Computed values

KPaTeO6 in P-31c; r²SCAN; r2SCAN gap without the coupling 3.40 eV
BaSi2As2 in P42mc; r²SCAN; r2SCAN gap without the coupling 0.52 eV
C5H6Br2S5 in P-1, #2; r²SCAN; r2SCAN gap without the coupling 1.63 eV
RhCoZnO4 in Imma, #74; r²SCAN; r2SCAN gap without the coupling 0.98 eV
BiAlCo2Nb2 in I-42d, #122; r²SCAN; r2SCAN gap without the coupling 1.02 eV
La6N3S4Cl in Pnma; r²SCAN; r2SCAN gap without the coupling 1.48 eV
Ba7BrClF12 in P-6; r²SCAN; r2SCAN gap without the coupling 6.23 eV
CaCd5O6 in C2/m; r²SCAN; r2SCAN gap without the coupling 0.79 eV
Ba2I3Br in C2/m; r²SCAN; r2SCAN gap without the coupling 4.26 eV
CaSrNI in R3m, #160; r²SCAN; r2SCAN gap without the coupling 2.48 eV
MoMgCa2O6 in C2/m, #12; r²SCAN; r2SCAN gap without the coupling 2.72 eV
SnTlLiSe2 in C2/m, #12; r²SCAN; r2SCAN gap without the coupling 0.73 eV
Tl6SI4 in P4/mnc, #128; r²SCAN; r2SCAN gap without the coupling 1.80 eV [measured: band gap = 2.04 eV (direct)]
Rb2PtI4Cl2 in C2/m; r²SCAN; r2SCAN gap without the coupling 0.71 eV
sodium tetrafluoroaluminate in P2_1/c, #14; r²SCAN; r2SCAN gap without the coupling 7.99 eV
RbLaSi(CN2)4 in I-4; r²SCAN; r2SCAN gap without the coupling 4.66 eV
Pd4Ti2ZrSb4 in I-42m, #121; r²SCAN; r2SCAN gap without the coupling 0.82 eV
TcAcBaN4 in P2_1/m, #11; r²SCAN; r2SCAN gap without the coupling 2.13 eV
Al2SnB2O6F2 in I4_1/amd, #141; r²SCAN; r2SCAN gap without the coupling 4.69 eV
C18H20Ag2N8 in P-1, #2; r²SCAN; r2SCAN gap without the coupling 2.83 eV
Cs2LiIrF6 in Fm-3m; r²SCAN; r2SCAN gap without the coupling 2.77 eV
Zn2KRbAs2 in P-3m1, #164; r²SCAN; r2SCAN gap without the coupling 0.84 eV
Hg3CsBr7 in C2/m, #12; r²SCAN; r2SCAN gap without the coupling 2.05 eV
barium hexafluorozirconate in R-3m, #166; r²SCAN; r2SCAN gap without the coupling 7.26 eV
Ti3Pb2O8 in C2/m, #12; r²SCAN; r2SCAN gap without the coupling 1.90 eV
NbSr2TlO6 in P2_1/c, #14; r²SCAN; r2SCAN gap without the coupling 2.59 eV
C9H13NO4 in P2_1, #4; r²SCAN; r2SCAN gap without the coupling 4.29 eV
RbGeSbBr6 in P312; r²SCAN; r2SCAN gap without the coupling 2.93 eV
Pd3Nb2Se8 in Pbam, #55; r²SCAN; r2SCAN gap without the coupling 0.70 eV
MgRb2O2 in Ibam, #72; r²SCAN; r2SCAN gap without the coupling 3.18 eV
WO8P2 in Pnma, #62; r²SCAN; r2SCAN gap without the coupling 2.47 eV
elpasolite ScKCs2Cl6; r²SCAN; r2SCAN gap without the coupling 4.56 eV